Computed values

1. Pb2Sn4Te3Se3 (C2/m): LDA (remark: doubtful: it includes the strain energy of another functional's geometry) mixing energy relative to PbSn₂Te₃ and PbSn₂Se₃ in the Immm structure 14.35 meV/atom